1. Zr2Ge, (100) film, about 8 Å thick, with Si for the outermost Ge: GAM density of states within about 0.2 eV of the Fermi level 1.236 states/eV per atom
2. Sc3PdO (I4/mcm), (100) surface, 12.1 Å film: DFT (PBEsol) density of states within about 0.2 eV of the Fermi level 0.892 states/eV per atom
3. niobium ruthenium boride Nb2Ru6B (Fm-3m, cubic), (111) surface, 4.5 Å thick film: r2SCAN+D3(BJ)-ATM density of states within about 0.2 eV of the Fermi level 1.266 states/eV per atom
4. Co-Au-Zn compound CoAu2Zn5 (I4/mmm, tetragonal), (100) surface, 3.9 Å thick film: DFT (PBEsol) density of states within about 0.2 eV of the Fermi level 0.423 states/eV per atom
5. Pt-Cu compound PtCu3 (R-3m, rhombohedral), (11-20) surface, 5.3 Å thick film: r2SCAN meta-GGA (remark: doubtful: the k-mesh, or the interpolation on it, may be too coarse) density of states within about 0.2 eV of the Fermi level 0.339 states/eV per atom
6. scandium titanium nitride Sc4TiN4 (I4/m, tetragonal): r2SCAN meta-GGA density of states within about 0.2 eV of the Fermi level 0.415 states/eV per atom
7. Fe6Co (R-3): DFT (PBEsol) density of states within about 0.2 eV of the Fermi level 0.871 states/eV per atom, spin polarisation near the Fermi level 29.25 %, shear modulus (Hill average) 100.3 GPa, Young's modulus (Hill average) 258.8 GPa, elastic constant C11 356.4 GPa, elastic constant C12 140.8 GPa
8. La-Ag-Ga compound La3Ag2Ga4 (C2/m, monoclinic), (010) surface, 9.2 Å thick film: r2SCAN meta-GGA density of states within about 0.2 eV of the Fermi level 0.697 states/eV per atom
9. Ni-Cu-Al compound Ni2CuAl2 (R3m, rhombohedral), (11-20) surface, 6.7 Å thick film: HSE03 density of states within about 0.2 eV of the Fermi level 0.426 states/eV per atom
10. Y-Pt-Al compound Y2Pt6Al, film, in (001) orientation,, approximately 12 Å thick, indexed in the unit cell of the ordered structure: HSE06 hybrid DFT density of states within about 0.2 eV of the Fermi level 0.345 states/eV per atom
11. Rh-Ni compound Rh4Ni5 (I4/mmm, tetragonal), (100) surface, 11.6 Å thick film: r2SCAN meta-GGA density of states within about 0.2 eV of the Fermi level 1.054 states/eV per atom, spin polarisation near the Fermi level -45.06 %, largest spin moment on one atom 1.204 μB
12. Rh2NiAl (Fm-3m), (110) surface, 10.4 Å film: r2SCAN meta-GGA density of states within about 0.2 eV of the Fermi level 0.568 states/eV per atom, spin polarisation near the Fermi level -56.48 %, largest spin moment on one atom 1.133 μB
13. HfTiNbN3 (P3m1), (11-20) surface, 6.2 Å film: DFT (PBEsol) density of states within about 0.2 eV of the Fermi level 0.535 states/eV per atom
14. hafnium zirconium nitride HfZr2N (Cmc21, orthorhombic), (100) surface, 4.8 Å thick film: DFT (PBEsol) density of states within about 0.2 eV of the Fermi level 1.005 states/eV per atom
15. Pd-Ni compound PdNi6 (R-3m, rhombohedral), (11-20) surface, 6.3 Å thick film: DFT-LDA density of states within about 0.2 eV of the Fermi level 1.818 states/eV per atom, spin polarisation near the Fermi level -77.02 %, largest spin moment on one atom 0.808 μB
16. Mo-Ru-Cu compound Mo2RuCu (P4mm, tetragonal), (110) surface, 4.5 Å thick film: HSE06 hybrid DFT (remark: doubtful) density of states within about 0.2 eV of the Fermi level 0.589 states/eV per atom